[DFT (PBEsol)] ordered Y3In0.75Al0.25 (space group P4/mmm), tin substitutional on indium (SnIn) (site 2 of 2), 1 out of 6: substitution energy E_sub = -0.69 eV
[DFT (r2SCAN)] Ti2Ru3IrAl2 (space group P4/mmm), molybdenum substitutional on ruthenium (MoRu) (next to 4 Al and 4 Ti), 1 out of 12: substitution energy E_sub = 2.36 eV